Computed values

- CaLa4N4 (I4/m), (001) surface, 7.9 Å film: r2SCAN meta-GGA E_surf 0.65 J m⁻²
- Y2ZrP3 (I4/mmm), (100) surface, 9.7 Å film: r2SCAN meta-GGA E_surf 1.53 J m⁻²
- rhombohedral K2AgNiBr6 (R-3, #148), (10-10)-oriented surface, film thickness 4.2 Å: HSE06 hybrid DFT (remark: doubtful: it includes the strain energy of another functional's geometry) E_surf 0.09 J m⁻²
- CaHfO3 (R-3), (11-20) surface, 11.0 Å film: SevenNet-0 (machine-learned potential) E_surf 1.13 J m⁻²
- Mn5Rh (P-62m), (10-10) surface, 15.1 Å film: OFR2 (remark: doubtful: it includes the strain energy of another functional's geometry) E_surf 3.33 J m⁻²
- Ta2IrAl3 (P63/mmc), (10-10) surface, 4.4 Å film: PET-OMat-S (machine-learned potential) E_surf 1.82 J m⁻²
- monoclinic FrPbSb (C2/m, #12), (110)-oriented surface, film thickness 8.6 Å: SG4 (remark: doubtful: it includes the strain energy of another functional's geometry) E_surf 0.27 J m⁻²
- ceria (CeO2) (Fm-3m, #225), (111)-oriented surface, film thickness 6.2 Å: PBEsol+D3(BJ) (remark: doubtful: it includes the strain energy of another functional's geometry) E_surf 1.22 J m⁻² [measured: CeO2 (Fm-3m): mean surface energy 1.16 J/m² (surface enthalpy, anhydrous surface, averaged over facets, calorimetry on nanoparticles)]
- Zr4Sb2AsP (P-3m1), (11-20) surface, 9.6 Å film: vdW-DF-C09 (remark: doubtful: it includes the strain energy of another functional's geometry) E_surf 1.88 J m⁻²
- TiTaMoIr (F-43m), (110) surface, 6.6 Å film: HSE06 hybrid DFT (remark: doubtful: it includes the strain energy of another functional's geometry) E_surf 3.15 J m⁻²
- Be2SnGeP4 (I-4), (100) surface, 13.2 Å film: SevenNet-l3i5+D3(BJ) (machine-learned potential) (remark: doubtful: the cells may differ in a second way, such as a distortion that only some of them made, so their differences needn't come from the stated change) E_surf 1.05 J m⁻²
- L12 AgCu3 (Pm-3m), (111) surface, 6.4 Å film: DFT-LDA (remark: doubtful: it includes the strain energy of another functional's geometry) E_surf 1.57 J m⁻²
- BaIrGa2 (R-3m), (11-20) surface, 4.3 Å film: PET-OMat-S (machine-learned potential) E_surf 0.65 J m⁻²
- TiRhP (P-62m), (10-10) surface, 16.2 Å film: GGA-PBEsol E_surf 2.55 J m⁻²
- monoclinic Co3Ni8 (C2/m, #12), (100)-oriented surface, film thickness 11.3 Å: r2SCAN meta-GGA E_surf 2.70 J m⁻²
- orthorhombic SrCaHgAs2 (Cmc21, #36), (110)-oriented surface, film thickness 12.7 Å: MACE-MPA-0 (machine-learned potential) E_surf 0.77 J m⁻²
- cubic PtGeTe (P213, #198), (001)-oriented surface, film thickness 9.4 Å: r2SCAN meta-GGA E_surf 0.82 J m⁻²
- cubic IrPTe (P213, #198), (001)-oriented surface, film thickness 9.0 Å: DFT-LDA (remark: doubtful: it includes the strain energy of another functional's geometry) E_surf 1.52 J m⁻²
- monoclinic Cu2InGaSe2Te2 (C2, #5), (100)-oriented surface, film thickness 5.9 Å: GGA-PBEsol E_surf 0.49 J m⁻²
- tetragonal Ca2Sc2Sb2P (I4/mmm, #139), (100)-oriented surface, film thickness 12.1 Å: SG4 (remark: doubtful: it includes the strain energy of another functional's geometry) E_surf 0.70 J m⁻²
- trigonal CsZnInCl6 (P312, #149), (11-20)-oriented surface, film thickness 6.5 Å: GGA-PBEsol E_surf 0.07 J m⁻²
- NaRhSe2 (R-3m), (11-20) surface, 9.4 Å film: SCAN (remark: doubtful: it includes the strain energy of another functional's geometry) E_surf 0.92 J m⁻²
- hexagonal SrTiSn3 (P63/mmc, #194), (11-20)-oriented surface, film thickness 10.4 Å: GGA-PBEsol E_surf 1.02 J m⁻²
- tetragonal NbV4Fe5 (P4/mmm, #123), (110)-oriented surface, film thickness 5.9 Å: GGA-PBEsol E_surf 2.84 J m⁻²
- tetragonal KNaMoO2F4 (P4/nmm, #129), (100)-oriented surface, film thickness 12.0 Å: r2SCAN meta-GGA (remark: doubtful: the cells may differ in a second way, such as a distortion that only some of them made, so their differences needn't come from the stated change) E_surf 0.14 J m⁻²
- NbNi (P4/mmm), (110) surface, 9.6 Å film: HISS+SOC (remark: doubtful: it includes the strain energy of another functional's geometry) E_surf 2.43 J m⁻²
- RhPdAs (P-62m), (10-10) surface, 22.3 Å film: r2SCAN+D3(BJ) E_surf 1.93 J m⁻²
- tetragonal V4Cr5 (I4/mmm, #139), (100)-oriented surface, film thickness 8.6 Å: GGA-PBEsol E_surf 3.79 J m⁻²
- zircon-type ytterbium orthovanadate, (100)-oriented surface, film thickness 7.0 Å: PET-OMat-S (machine-learned potential) E_surf 0.52 J m⁻²
- tetragonal BaAgBi (P4/nmm, #129), (100)-oriented surface, film thickness 7.5 Å: GGA-PBEsol E_surf 0.59 J m⁻²
- tetragonal Sc4CoCu3 (P4/mmm, #123), (110)-oriented surface, film thickness 8.9 Å: r2SCAN meta-GGA (remark: doubtful) E_surf 1.48 J m⁻²
- tetragonal MgAg2TiS4 (I-4, #82), (100)-oriented surface, film thickness 14.1 Å: BEEF-vdW (remark: doubtful: it includes the strain energy of another functional's geometry) E_surf 0.50 J m⁻²